DFT results

homoepitaxial Mo adatom layer on Mo(111), slab area 1.2 × 10⁻¹⁴ cm² per cell / r2SCAN+rVV10//rev-vdW-DF2 (remark: not checked against measurements; lies above a mixture of thinner and denser layers in rev-vdW-DF2) / mean formation energy per adsorbate (3.3 per nm², against Mo(s)): 0.17 eV / mean formation energy per adsorbate (7.5 per nm², against Mo(s)): 0.07 eV / mean formation energy per adsorbate (9.2 per nm², against Mo(s)): 0.14 eV / mean formation energy per adsorbate (11.6 per nm², against Mo(s)): 0.04 eV / mean formation energy per adsorbate (13.3 per nm², against Mo(s)): 0.06 eV